(001) orthorhombic Ag3Sn surface, 15.8-Å-thick slab by optB88-vdW -> surface energy per unit area 0.83 J m-2
(11-20) TlBiSeTe surface in #160, 4.4-Å-thick slab by DFT (PBE) -> surface energy per unit area 0.20 J m-2
(110) RhNiAl2 surface in #123, 6.3-Å-thick slab by PET-OMat-S (machine-learned potential) -> surface energy per unit area 1.57 J m-2
(010) SnGe3Se2Te2 surface in #8, 8.2-Å-thick slab by DFT-LDA (remark: doubtful: it includes the strain energy of another functional's geometry) -> surface energy per unit area 0.37 J m-2
(010) ordered Hf0.5Zr0.5O2 surface in #59, 3.6-Å-thick slab by DFT (PBE) (remark: doubtful: it includes the strain energy of another functional's geometry) -> surface energy per unit area 0.81 J m-2
TiSi (titanium monosilicide) in #225, (110) surface, 10.7-Å-thick slab by PET-OMAD-S (machine-learned potential) -> surface energy per unit area 2.08 J m-2
NbN in I41md, (110) surface, 6.1 Å film by DFT (r2SCAN) -> surface energy per unit area 2.97 J m-2
(010) Cd2ZnSTe2 surface in #44, 6.5-Å-thick slab by DFT-LDA -> surface energy per unit area 0.44 J m-2